Computed values

TiN(111), with a full layer of NH in the places of the next N, reaction N-H* + HfCp(NMe2)3 → N-Hf(NMe2)3* + CpH (HfCp(NMe2)3 = (cyclopentadienyl)tris(dimethylamido)hafnium), 0.93 nm² cell
functional: RPBE//r2SCAN+rVV10
remark: not checked against measurements
reaction energy with the products still adsorbed, referenced to the separated reactants: 2.13 eV
ΔE, separated reactants → separated products: 1.58 eV
desorption energy E_des of the gas-phase product: -0.56 eV

amorphous SiO2 surface bearing 4.1 OH groups per nm², reaction Ru(tmm)(CO)3 → Ru(tmm)(CO)2* + CO (Ru(tmm)(CO)3 = tricarbonyl(trimethylenemethane)ruthenium) at a full inhibitor layer of 1,3-diisopropylimidazol-2-ylidene (bound by IiPr + H* → C9H17N2*; 0.7 per nm²), 1.45 nm² surface unit cell
functional: optB88-vdW//r2SCAN+rVV10
remark: not checked against measurements; one patch of a glass that a learned potential made; the slab has a lower form
reaction energy with the products still adsorbed, referenced to the separated reactants: -0.07 eV
ΔE, separated reactants → separated products: 0.32 eV

amorphous HfO2 surface bearing 6.7 OH groups per nm², reaction O-H* + SiMe2(nOct)(NMe2) → O-SiMe2(nOct)* + HNMe2 (SiMe2(nOct)(NMe2) = (dimethylamino)dimethyl(octyl)silane), 2.39 nm² surface unit cell
functional: HSE06-D3(BJ)//r2SCAN+rVV10
remark: not checked against measurements; one patch of a glass that a learned potential made
reaction energy with the products still adsorbed, referenced to the separated reactants: -2.12 eV
ΔE, separated reactants → separated products: -1.41 eV
desorption energy E_des of the gas-phase product: 0.70 eV